At the r2SCAN+rVV10 level, La5SbTe3I (space group I4mm) shows a shear modulus of 22 GPa and a Young's modulus of elasticity of 58 GPa.

At the r2SCAN level, Heusler TiMnCo₂ shows a bulk modulus K of 168 GPa.

According to strained cells' levels (r2SCAN, without spin-orbit coupling), Cd₂Ge₂AsP₃ (space group C2, no. 5) has a hole deformation potential of 1.2 eV.

According to r2SCAN, RbW₂O₆ (space group R3m, no. 160) has a formation enthalpy of -2.32 eV/atom.

At the Boltzmann equation in r2SCAN+rVV10 level, AgCd₂AlSe₄ (space group I-42m, no. 121) shows a fractional contribution of intermode tunnelling to κ_ph at T = 300 K from the phonon Boltzmann equation in r2SCAN of 6.00 %, an anisotropy factor κ_lat(max)/κ_lat(min) at T = 300 K from the BTE with the r2SCAN meta-GGA of 1.03, a smallest principal value of the lattice thermal conductivity tensor at 300 K from the Boltzmann transport equation with r²SCAN of 1.61 W/mK, an average relative linewidth ⟨Γ/ω⟩ at 300 K from the r2SCAN phonon Boltzmann equation of 3.80 % and an isotropic average of the lattice thermal conductivity tensor at 300 K (Boltzmann transport, r2SCAN meta-GGA) of 1.63 W/mK.

At the r2SCAN+rVV10 level, CsHgI₃ (space group Pmma, no. 51) shows a crystal density of 5.39 g/cc, an energy relative to competing phases of 28 meV/atom and an atomisation energy per atom of 2.07 eV/atom.

At the r2SCAN level, the (001) surface of Hf5Ge3 (space group I4/mcm) shows a workfunction of 3.61 eV.

At the AMSET without the carriers' screening of phonons (r2SCAN's bands fitted to HSE06's, with spin-orbit coupling) level, alpha-Al2O3 (space group R-3c) shows an AMSET hole drift mobility at T = 600 K of 2 cm²/Vs, a (S²σ)_max for hole doping (AMSET, T = 600 K) of 6.6 μW/(cm K²), a S (AMSET, p = 10¹⁹ cm⁻³, T = 600 K) of 571 μV K⁻¹, a ZT_max (p-type, T = 600 K, κ_ph assumed) of 0.35, a second-best-axis μ_p at 600 K computed with AMSET of 2 cm²/Vs and a polar optical phonon scattering rate of holes in the pure crystal at 600 K of 266.6 per ps.

At the r2SCAN+rVV10 level, the (111) surface of Sr2AuBi (space group Fm-3m) shows an E_vac − E_VBM of 2.92 eV.

According to HSE06, CuCrTeO6 (space group P42nm) (temperature: 300) (remark: without scattering by spins) has a lattice thermal conductivity along the most conductive direction at 300 K from the Boltzmann transport equation with HSE06 of 33.84 W/mK, an isotropic average of κ_l at 300 K in the absence of isotopic disorder (HSE06 Boltzmann transport calculation) of 30.12 W/mK, an aa component of the lattice thermal conductivity tensor at 300 K (phonon Boltzmann equation, DFT-HSE06) of 26.82 W/mK, a HSE06-BTE κ_l ∥ b at 300 K of 26.82 W/mK and a κ_L,c (300 K, BTE, HSE06) of 33.84 W/mK.

At the r2SCAN level, Ir₃Ge₇ (space group Im-3m, no. 229) shows a bulk modulus K of 163 GPa.

At the Meep, on r2SCAN level, rutile-type IrO₂ shows a contrast of the reticle's dense line/space pattern of 99.9 % and a mask ΔBF between two pitches of 9.9 nm.